Compound; Space group; Case; Functional; Remark; LTC at room temperature with the defect modelled solely by its mass difference ΔM [W/mK]
4H-SiC; P63mc; W on C's site, 4H polytype, hexagonal (h) C site, charge +3, 1 unpaired electron, W relaxed off the site, like an interstitial beside a vacancy, no free-carrier scattering, 1e20 defects/cm³, averaged over directions; r2SCAN + T-matrix and Boltzmann transport; "this method missed its lab check on dopants that give free carriers; leaves out scattering by the defect's spin or reorientation"; 134